{"compound": "LaCr4C4", "space_group": "I4/m", "method": "r2SCAN meta-GGA", "bulk modulus [GPa]": 176}
{"compound": "K2MoO4", "space_group": "C2/m, monoclinic", "method": "r2SCAN meta-GGA", "density [g/cm³]": 3.12, "energy above competing phases [meV/atom]": -135, "cohesive energy [eV/atom]": 4.95, "measured": "density 3.105 g/cm³ (monoclinic, X-ray powder diffraction)"}